Computed values

Crystal & Symmetry & System & Method & Remark & Result \\
\hline
SiO$_{2}$ on (110)-oriented Si$_{0.75}$Ge$_{0.25}$ strained to match the silicon lattice & - & model's 2 Si atoms bonded to three Si and one H in the Si0.75Ge0.25 in a stack & PBEsol on HSE06 geometries & atoms' shifts narrowly missed their lab check; one small model of the interface; the frozen core made Si's shifts 12% too large in test molecules & ⟨ΔE$_{B}$⟩ of Si 2p (initial state, zero at the mean line inside the Si$_{0.75}$Ge$_{0.25}$) -0.44 eV; lowest initial-state Si 2p BE shift with respect to the average line position in the Si$_{0.75}$Ge$_{0.25}$ interior -0.54 eV; maximum initial-state Si 2p binding energy with the mean line inside the Si$_{0.75}$Ge$_{0.25}$ taken as zero -0.35 eV \\
wurtzite ZnO & P63mc & Li on Zn's site next to a vacancy of Zn, in its lowest form at each charge & HSE06 & the pair may not be bound; an unsure charge correction; its two charges lie on unlike sites or axes; not checked against measurements & rate of change with pressure of E$_{T}$ − E$_{V}$ for the (-2/-3) level 8 meV/GPa; pressure coefficient of the (-2/-3) transition level relative to the conduction band, as depth below the CBM 8 meV/GPa \\
(110) BCC Ta/(111) FCC Cu stack & - & listed from the bottom up, matched at 10:14 surface cells, strained by up to 1.6%, each crystal's close-packed rows turned from the last one's by 9° & r²SCAN + Landauer transport & this method missed its lab check; an idealized interface & RA 0.887 fΩ m²; mean electron reflection probability for incidence from the lower Ta 64.1 %; mean electron reflection probability for incidence from the upper Cu 45.0 %; Landauer conductance divided by cross-sectional area 0.6148 ×10¹⁵ S/m² \\
anatase (titanium dioxide) & - & $\mathrm{In_{Ti}}$ center, in the growth that favours it most, with chemical potentials relative to the elements of -2.98 eV for In and -7.8 eV for Ti & r²SCAN with HSE06 band edges & not checked against measurements & formation energy (charge 0, Fermi level at VBM) 2.49 eV; formation energy (charge -1, Fermi level at VBM) 3.34 eV; defect formation energy E^f for a mid-gap Fermi level 1.52 eV \\
low quartz (silica) & - & $\mathrm{C_{Si}}$-$\mathrm{Hf_{Si}}$ pair, charge 0, atom: Hf with 4 O at 1.92 to 1.96 Å, part of the defect & r²SCAN ΔSCF & such values missed their lab check, which had only other elements; the frozen core may make Hf's shifts 10 to 20% too large & Hf 4f XPS chemical shift vs. Hf on the Si site (q = 0) 0.22 eV; initial-state component of the Hf 4f XPS chemical shift, referenced to hafnium substituting for silicon in the 0 charge state 0.27 eV; final-state contribution to the Hf 4f core-level shift relative to Hf on the Si site in charge state 0 -0.05 eV \\
corundum (alumina) & - & $\mathrm{Ru_{i}}$ center, net spin 2 μB at charge +4 and 1 μB at charge +3 & HISS & the same atoms are lower as another defect; it has rearranged away from the named sites; an unsure charge correction; this method missed its lab check & charge-state transition level (4+/3+) referenced to the VBM 1.40 eV; charge-state transition level (4+/3+) under the CBM 8.05 eV \\
Mo(CH$_{3}$NCH$_{2}$)(N(CH$_{3}$)$_{2}$) adsorbate on the Si-terminated (110) surface of Mo$_{3}$Si & - & - & RPBE//rev-vdW-DF2 & the same calculation in rev-vdW-DF2 missed its lab check & formation energy ΔE$_{f}$ with respect to solid molybdenum and gaseous CH$_{4}$, NH$_{3}$ and H$_{2}$ 4.81 eV \\
additional O adatom on Ru(0001) already carrying 9.8 O atoms/nm² & - & 1.02 nm² cell & RPBE//rev-vdW-DF2 & the same calculation in rev-vdW-DF2 missed its lab check on clean surfaces & ΔE$_{form}$ (ref. H$_{2}$O(g) and H$_{2}$(g)) 0.73 eV; adsorption energy relative to that on the clean surface (positive = destabilized) 0.91 eV \\
substrate-free 1L-GaSe with one adsorbed F atom & - & - & HSE06 & the same atoms are lower as another defect; such sites, shapes and spins missed their lab check & total spin magnetisation (q = +1) 0.0 μB; minimum F–Ga distance for defect charge +1 1.76 Å; Δz of F above the outermost atomic plane (q = +1) 2.32 Å; q$_{Bader}$(F), charge state +1 -0.74 e; total spin magnetisation (q = 0) 1 μB; minimum F–Ga distance for defect charge 0 1.77 Å \\
As2 Lu1 Ni4 & P4$_{2}$/mnm & r2SCAN structure & HSE06 & - & ballistic conductance per unit area across the (001) plane 0.509 ×10¹⁵ S/m²; ballistic conductance per unit area across the (100) plane 0.440 ×10¹⁵ S/m²; ballistic conductance per unit area across the (110) plane 0.458 ×10¹⁵ S/m²; ballistic conductance per unit area across the (101) plane 0.498 ×10¹⁵ S/m²; ballistic conductance per unit area across the (111) plane 0.489 ×10¹⁵ S/m² \\
β-silicon nitride & - & $\mathrm{C_{N}}$-$\mathrm{Ge_{Si}}$ pair, charge +1, on the N site with 3 Si at 1.73 Å, atom: C with 1 N at 1.69 Å, 2 Si at 1.89 to 1.90 Å and 1 Ge at 1.95 Å, part of the defect & HSE06 ΔSCF on r²SCAN geometries & such values missed their lab check & C 1s XPS chemical shift vs. C on the Si site (q = 0) -4.36 eV \\
the gas-phase ion-pair formation e⁻ + Hf(NMe2)2(OiPr) → Hf(NMe2)(OiPr)⁺ + NMe2⁻ + e⁻ & - & - & B2GP-PLYP-D3(BJ)//ωB97X-D3(BJ) & not checked against measurements & 0 K thermochemical limit for the reaction 9.04 eV \\
HfO$_{2}$ in the tetragonal P42/nmc structure with Sc replacing 3.12% of the cations and H replacing 1.56% of the anions & - & stress-free, one quasi-random Hf31ScO63H cell & r²SCAN & not checked against measurements & shortest edge length of the pseudo-cubic unit cell 5.057 Å; intermediate pseudo-cubic cell parameter 5.057 Å; max(a$_{pc}$, b$_{pc}$, c$_{pc}$) 5.197 Å \\
clean copper (111) versus OH-terminated amorphous SiO$_{2}$ (4.1 OH/nm²) & - & initial uptake of tetrakis(dimethylamido)zirconium after the inhibitor acetylacetone (enol) (100 Pa; a full layer wherever it stays), precursor at 10 Pa & transition-state theory on rev-vdW-DF2//r²SCAN+rVV10 (no better than guessing on published processes) & this method missed its lab check on sticking probabilities; first steps on ideal surfaces, not a film's selectivity; one patch of a glass that a learned potential made; the slab has a lower form; this approach missed its lab check on selectivity; uptake on Cu(111) may be too high; uptake on SiO2 may be too high & log10 of the relative uptake rate on Cu(111) versus SiO$_{2}$ at 150 °C -0.1; log10 of the relative uptake rate on Cu(111) versus SiO$_{2}$ at 250 °C -1.1; log10 of the relative uptake rate on Cu(111) versus SiO$_{2}$ at 350 °C -2.2 \\
bare W(110) & - & reaction C7H5O* + H2O → benzaldehyde + OH* at a full inhibitor layer of benzaldehyde (bound by benzaldehyde → C7H5O* + ½ H2; 2.0 per nm²), 1.48 nm² cell, gas at 10 Pa & transition-state theory on rev-vdW-DF2//r²SCAN+rVV10 & r2SCAN+rVV10 missed its lab check on layers' densities and losses; includes a rearrangement of the surface & k$_{B}$ T² d ln k/dT for the reaction from the adsorbed state at 250 °C 0.27 eV; log10 of the surface reaction rate constant relative to the adsorbed state, k in s⁻¹, T = 250 °C 10.3 \\
amorphous InGaZnO4 & - & O atom (neighbours Ga at 1.82 Å (which has 5 O), In at 2.03 Å (6 O), Zn at 2.25 Å (5 O)), defect-free, quenched sample 5, 1 eV broadening, energy scale calibrated to ZnO's measured peak & r²SCAN with half a core hole & not checked against measurements; a learned potential made the glass & O K-edge XAS peak cross-section (1st of 2 peaks) 1.06 Mb; O K-edge absorption cross section at the 2nd of 2 peaks 0.85 Mb \\
Ni(CO)3 adsorbed on Al/Ni-terminated NiAl(110) precovered with 5.3 Al(CH3) per nm² & - & 0.94 nm² cell & optB88-vdW//rev-vdW-DF2 & the same calculation in rev-vdW-DF2 missed its lab check on clean surfaces & formation energy ΔE$_{f}$ with respect to solid nickel and gaseous CH$_{4}$, H$_{2}$O and H$_{2}$ 4.43 eV; adsorption energy relative to that on the clean surface (positive = destabilized) 0.12 eV \\
diamond cubic Si & Fd-3m & Al on Si's site next to Sn on Si's site, in its lowest form at each charge & HSE06 & - & change in defect formation energy at -1.5% volumetric strain under hydrostatic deformation, charge state 0 155 meV; change in defect formation energy at +1.5% volumetric strain under hydrostatic deformation, charge state 0 -152 meV; change in defect formation energy at -2% biaxial strain in the (001) plane, most favorable orientation, charge state 0 203 meV; change in defect formation energy at +2% biaxial strain in the (001) plane, most favorable orientation, charge state 0 -297 meV; ΔE$_{form}$ (-1% strain, uniaxial stress ∥ [110], q = 0, most stable orientation) 19 meV; ΔE$_{form}$ (+1% strain, uniaxial stress ∥ [110], q = 0, most stable orientation) -89 meV \\
one Zr atom on a free-standing pristine PtS$_{2}$ monolayer with the octahedral 1T structure & - & where it lands & r²SCAN+rVV10 & this method missed its lab check & absolute out-of-plane displacement from the sheet mid-plane 1.46 Å \\
gaseous SeCl(NHMe) & - & name: chloro(methylamido)selenium & CCSD(T)//ωB97X-D3(BJ) & not checked against measurements & vertical IE 8.96 eV; IE_ad 8.49 eV; adiabatic electron affinity (anion is a weakly bound complex of fragments) 1.84 eV; anion VDE (anion is a weakly bound complex of fragments) 4.13 eV \\
atomic Ir adsorbed on Ir(111) precovered with 5.8 I per nm² & - & 1.03 nm² cell & rev-vdW-DF2 & - & Bader net charge Q$_{ads}$ -0.07 e; work function shift upon adsorption 0.01 eV; top harmonic vibrational frequency of the adsorbed species 136 cm⁻¹ \\
thermal ALD recipe for RhAl that doses [RhCl(CO)$_{2}$]2 first, Al(CH$_{3}$)$_{3}$ second and H$_{2}$ last onto (110)-oriented, Al/Rh-terminated RhAl & - & doses: 10 Pa for 2 s then 100 Pa for 10 s then 100 Pa for 10 s, with 5 s purges & a mean-field microkinetic model on optB88-vdW//rev-vdW-DF2 (worse than guessing on published processes) & this model missed its lab check; growth from the precursor alone may be false; the model has no sink for the precursor's carbon, so any that stays limits growth; unlimited, CVD-like growth from an endless supply of gas; the amount may depend on the film's assumed reach & net growth per cycle (GPC) of Al at 400 °C 150 atoms/nm²; net growth per cycle (GPC) of Rh at 400 °C 150 atoms/nm² \\
single Li atom on a pristine 2D GaS sheet, one monolayer thick and freestanding & - & - & HSE06+rVV10 on r²SCAN+rVV10 geometries & not checked against measurements & energy barrier for passing through the monolayer from the landing site 1.15 eV \\
amorphous mixed oxide of indium, gallium and zinc in the atomic proportions 2:1:1 & - & O atom (bonded to 2 In and 1 Ga; 3.19 Å from the defect) at an O vacancy (charge +2; the missing O was bonded to 2 In, 1 Ga and 1 Zn; nearest metals Zn at 2.2 Å, Ga at 2.4 Å, In at 2.4 Å, In at 2.6 Å and Zn at 3.5 Å) & r²SCAN & such values missed their lab check; a learned potential made the glass & C_Q (e²qQ/h) of ¹⁷O 5.19 MHz; electric field gradient asymmetry parameter 0.42 \\
a-In-Zn-O (cation ratio In:Zn = 1:1) & - & O atom (bonded to 2 In and 2 Zn; 2.82 Å from the defect) at an O vacancy holding one H (charge -1; as H on metal; the missing O was bonded to 1 In and 3 Zn; nearest metals Zn at 1.8 Å, Zn at 2.1 Å, In at 2.2 Å, Zn at 2.4 Å and Zn at 3.3 Å) & LAK on r²SCAN geometries & such values missed their lab check; a learned potential made the glass; it may ionize in a larger cell; metals trap two of the electrons, and in HSE06 such forms are almost never as stable as charge +1 & C_Q (e²qQ/h) of ¹⁷O -2.58 MHz \\
amorphous Ta$_{2}$O$_{5}$ film surface with an areal OH density of 4.7/nm² & - & H2O adsorbed on a full inhibitor layer of acetylacetone (enol) (bound by Hacac + OH* → C5H7O2* + H2O; 3.1 per nm²), 1.27 nm² cell, gas at 10 Pa & transition-state theory on ωB97M-V//r²SCAN+rVV10 & r2SCAN+rVV10 missed its lab check on layers' densities and losses; one patch of a glass that a learned potential made; the slab has a lower form & log10 of the equilibrium site occupancy (fraction of sites) by the intact molecule at 250 °C, neglecting reactions -6.7 \\
a random bcc Mo0.833Re0.167 alloy & - & - & r²SCAN & - & lattice constant a 3.141 Å; average Mo-Mo bond length 2.720 Å; ⟨d(Mo-Re)⟩ 2.719 Å; average Re-Re bond length 2.730 Å \\
two-atom system of uncharged F and Zn in free space & - & lowest electronic state found, relative to the separate atoms & scalar-relativistic r²SCAN & not checked against measurements & V(r = 0.45 Å) 718.5 eV; V(r = 0.5 Å) 517.8 eV; V(r = 0.6 Å) 287.0 eV; V(r = 0.7 Å) 169.7 eV; V(r = 0.8 Å) 103.2 eV; V(r = 0.9 Å) 61.32 eV \\
gaseous EtCp & - & name: ethylcyclopentadienyl radical & PBE0-D3(BJ)//ωB97X-D3(BJ) & not checked against measurements & vertical IE 7.88 eV; VEA 1.36 eV; vertical detachment energy of the anion 1.82 eV \\
free-standing HfO$_{2}$ slab (parent phase: polar orthorhombic Pca21, orientation: (100), cation layers: 6) & - & polar axis c, with 1 H2O taken up on each face per 25 Å² cell & r²SCAN on r²SCAN+rVV10 geometries & the same calculation in r2SCAN+rVV10 missed its lab check & E$_{surf}$ (mean of both faces, relative to the crystal and free H2O at 0 K) 0.4 J m⁻²; [E(slab + n H$_{2}$O) − E(bare slab) − n E(H$_{2}$O)]/n -1.990 eV \\
ruthenium aluminide & Pm$\bar{3}$m & freestanding 0.75-nm-thick (100)-oriented thin film, 5 atomic layers, both faces Al-terminated, with 5.6 O atoms/nm² adsorbed in an ordered layer on the top face, 300 K, current along [010] & PBEsol on rescaled r²SCAN geometries & not checked against measurements & Sharvin conductance per unit width 5.52 G₀/nm; ballistic conductance normalised to cross-sectional area 0.575 ×10¹⁵ S/m²; ballistic G/A as a fraction of the bulk value 0.449; fraction of bulk conductivity at the same constant scattering time 0.330; ballistic conductance relative to the clean film along the same crystal direction 1.13 \\
amorphous HfO$_{2}$ film with TiN(001) top and bottom electrodes & - & O atom (bonded to 2 Hf at 2.00 Å and 1 Ti at 2.04 Å; 2.9 Å from the defect's centre; 2.0 Å into the amorphous HfO2 from the electrode's outer plane) at O on N's site (in the electrode's outer plane) in a stack & PBEsol ΔSCF on r²SCAN geometries & atoms' shifts narrowly missed their lab check; one small model of the interface; the stack has a lower, rebuilt form; the shift's zero is unsure by a few tenths of an eV & O 1s BE shift (reference: mean peak position in defect-free amorphous HfO$_{2}$, 3–5.5 Å from the metal) -0.36 eV; O 1s initial-state BE shift relative to the average for atoms between 3 and 5.5 Å from the metal in pristine amorphous HfO$_{2}$ -0.24 eV; core-hole screening contribution to the O 1s binding energy shift, referenced to the average over sites 3–5.5 Å from the metal in defect-free a-HfO$_{2}$ -0.12 eV \\